Simulation summary

## clean (100)-oriented tungsten surface, one impact of a neutral 8 eV He atom, θ = 0° from the surface normal, impact parameters b1 = 1.21 Å and b2 = 1.58 Å (both top-layer W), T_slab = 0 K, depth = 0 at the topmost host atom, negative above
r²SCAN molecular dynamics results
remark: one trajectory, not a mean
change in potential energy ΔU at t = 24.3 fs: 4.12 eV
change in potential energy ΔU at t = 28.8 fs: 1.63 eV
change in potential energy ΔU at t = 32.7 fs: 0.79 eV
change in potential energy ΔU at t = 36.3 fs: 0.40 eV
change in potential energy ΔU at t = 43.4 fs: 0.22 eV
change in potential energy ΔU at t = 47 fs: 0.24 eV

## Si(100)-(2×1) surface with all dimers doubly occupied by Br (one per dimer atom), one impact of a neutral 25 eV Ar atom, incident along the normal, aimed at a point 0.1 Å from the highest Si atom, on a line that passes 0.77 Å from Br 2.1 Å above the top and 0.10 Å from Si at the top, slab at 0 K, depths below the host's highest atom, negative above it
r²SCAN molecular dynamics results
remark: one trajectory, not a mean
change in potential energy ΔU at t = 39.3 fs: 3.21 eV
change in potential energy ΔU at t = 50.3 fs: 5.43 eV
change in potential energy ΔU at t = 67 fs: 4.07 eV
change in potential energy ΔU at t = 81.9 fs: 4.71 eV
change in potential energy ΔU at t = 95.2 fs: 7.30 eV
change in potential energy ΔU at t = 108.8 fs: 9.59 eV

## clean (111)-oriented platinum surface, one impact of a neutral 4 eV Xe atom, approach at 45° from perpendicular, extrapolated incoming path passing two first-layer Pt atoms at 0.92 and 1.05 Å, target temperature 0 K, depth increasing inward from the highest host atom
r²SCAN molecular dynamics results
remark: one trajectory, not a mean
change in potential energy ΔU at t = 1.3 fs: -0.05 eV
change in potential energy ΔU at t = 27.2 fs: -0.09 eV
change in potential energy ΔU at t = 53.7 fs: -0.12 eV
change in potential energy ΔU at t = 80.2 fs: -0.06 eV
change in potential energy ΔU at t = 107.2 fs: 0.26 eV
change in potential energy ΔU at t = 136.1 fs: 1.22 eV

## α-cristobalite SiO2(101) with 2.4 OSiMe3 and 2.4 OH per nm², recoil ejection of CH3 from the surface, individual trajectory after a 5.055 eV surface-normal kick toward the vacuum on CH3 as a whole, linked to the slab by 1 C–Si bond, its C located 1.00 Å below the uppermost atom, 1.63 nm² cell at 0 K
r²SCAN molecular dynamics results
change in potential energy ΔU at t = 108.26 fs: 4.19 eV